compound	case	theory	remark	result
α-cristobalite SiO2(101) with 4.9 single silanols per nm²	C atom (in C7H11Ru; bonded to H, 2 C and Ru) of the adsorbed product of the step O-H* + Ru(EtCp)(dmpd) → O-Ru(dmpd)* + EtCpH (dmpd = 2,4-dimethylpentadienyl), coverage 0.61 per nm²	r2SCAN+rVV10	the product may have lower forms	d(C–H) 1.09 Å; lower end of the C–C bond-length range 1.42 Å; longest C–C bond length 1.44 Å; d(C–Ru) 2.13 Å; height relative to the topmost heavy atom of the surface before adsorption 3.2 Å
amorphous InGaZnO$_{4}$ with 6.9 OH groups/nm²	C atom (in CH4AlO; bonded to 3 H and Al) of the adsorbed product of the step O-AlMe2* + H2O → O-AlMe(OH)* + CH4 (earlier: AlMe3 monomer binds at O-H and loses Me as CH4), θ = 0.86 nm⁻²	r2SCAN+rVV10	one small patch, and a learned potential made the glass; the surface is metastable, as it has a lower form; the product may have lower forms	d(C–H) 1.09 Å; d(C–Al) 1.95 Å; height relative to the topmost heavy atom of the surface before adsorption 1.9 Å
amorphous Si$_{3}$N$_{4}$ surface with 4.3 NH$_{2}$ and 4.3 NH groups per nm²	C atom (in C6H10; bonded to 2 H and 2 C; one of 2 alike) of reacted 3-hexyne (inserted into a surface Si-N bond), θ = 0.86 nm⁻²	r2SCAN+rVV10	one small patch, and a learned potential made the glass; the surface is metastable, as it has a lower form; other products may be lower	d(C–H) 1.10 Å; lower end of the C–C bond-length range 1.51 Å; longest C–C bond length 1.53 Å; height relative to the topmost heavy atom of the surface before adsorption 0.8 Å
Si$_{0.5}$Ge$_{0.5}$(100)-(2×1) with the dangling bond of every dimer atom saturated by one H	C atom (in C4H9O; bonded to 3 H and C) of reacted butanal (turned into C4H9O (with H from the slab, on Si)), θ = 0.82 nm⁻²	r2SCAN+rVV10	one random arrangement of the alloy; other products may be lower	d(C–H) 1.09 Å; bonded C–C distance 1.52 Å; height relative to the topmost heavy atom of the surface before adsorption 3.5 Å